[HISS] near-interface oxygen vacancy in a-HfO2/a-InGa3Zn2O8, 1.0 Å into the amorphous HfO2 from interface 1, total charge 0, reaction: the O vacancy + H2 → 2 H on its cations (remark: one path at one site in one model; the H2 is bound to the site; an end point may not be fully relaxed; the path dips below its end; not checked against measurements): formation energy of the final state from the neutral site and gas-phase H2 = -1.61 eV